First-principles data

Calculations on the reaction C6H13S* + H2 → HexSH + H* at a full inhibitor layer of hexanethiol (bound by HexSH → C6H13S* + ½ H2; 5.6 per nm²) on bare (100) face of TiN (1.78 nm² cell, gas at 10 Pa) with transition-state theory on r2SCAN+rVV10 (remark: this method missed its lab check on layers' densities and losses; a higher saddle may lie on the way; with estimated vibrations) yield a log10 of the net rate per site in s⁻¹, ignoring competing reactions (150 °C) of -18.2, a log10 of the net rate per site in s⁻¹, ignoring competing reactions (250 °C) of -12.9, a log10 of the net rate per site in s⁻¹, ignoring competing reactions (350 °C) of -9.3 and a log10 of the net rate per site in s⁻¹, ignoring competing reactions (450 °C) of -6.8. Calculations on the reaction Ru(C6H6)(chd) → C12H13Ru* + H* (by C-H scission; Ru(C6H6)(chd) = (benzene)(1,3-cyclohexadiene)ruthenium) at a full inhibitor layer of aniline (bound by aniline → C6H6N* + ½ H2; 5.4 per nm²) on clean copper (111) surface (1.48 nm² cell, gas at 10 Pa) with transition-state theory on r2SCAN+rVV10 (remark: not checked against measurements; a surface atom is drawn up, over an unknown barrier; from a constrained structure, not a true saddle; the final products' energy is unknown; with estimated vibrations) yield a log10 of the net rate per site in s⁻¹, ignoring competing reactions (150 °C) of -35.2, a log10 of the net rate per site in s⁻¹, ignoring competing reactions (250 °C) of -28.6 and a log10 of the net rate per site in s⁻¹, ignoring competing reactions (350 °C) of -24.1. With transition-state theory on HSE06-D3(BJ)//r2SCAN+rVV10, we obtain for the reaction O-[C3H9Si]* + LaCp3 → O-La(C5H5)2* + [C3H9Si]C5H5 (LaCp3 = tris(cyclopentadienyl)lanthanum) at a full inhibitor layer of (dimethylamino)trimethylsilane (bound by SiMe3(NMe2) + H* → SiC3H9* + C2H7N; 2.5 per nm²) on amorphous HfO2 with 6.7 OH/nm² (1.19 nm² cell, gas at 10 Pa) (remark: not checked against measurements; one patch of a glass that a learned potential made; with estimated vibrations) a log10 of the net rate per site in s⁻¹, ignoring competing reactions (150 °C) of -27.5, a log10 of the net rate per site in s⁻¹, ignoring competing reactions (250 °C) of -22.5 and a log10 of the net rate per site in s⁻¹, ignoring competing reactions (350 °C) of -19.2. With transition-state theory on ωB97M-V//r2SCAN+rVV10, we obtain for the reaction O-H* + Mo(PhEt)2 → O-Mo(PhEt)(PhEt·H)* (Mo(PhEt)2 = bis(ethylbenzene)molybdenum) on α-cristobalite SiO2(101) with 4.9 single silanols per nm² (1.63 nm² cell, gas at 10 Pa) (remark: r2SCAN+rVV10 missed its lab check on sticking probabilities; a lower path may exist; the product can fall back, so it assumes a further step that takes 1 s) a log10 of the net rate per site in s⁻¹, ignoring competing reactions (150 °C) of -10.3, a log10 of the net rate per site in s⁻¹, ignoring competing reactions (250 °C) of -10.7, a log10 of the net rate per site in s⁻¹, ignoring competing reactions (350 °C) of -11.5 and a log10 of the net rate per site in s⁻¹, ignoring competing reactions (450 °C) of -12.1.